Computed values

According to r²SCAN, interstitial F at the (112)[1-10] symmetric tilt grain boundary in C11b MoSi2 (most stable interstitial site that displaces no host atom, one solute atom per 0.82 nm²) (remark: not checked against measurements) has a segregation energy relative to an interstitial site in bulk MoSi2 (negative = favourable) of -2.95 eV.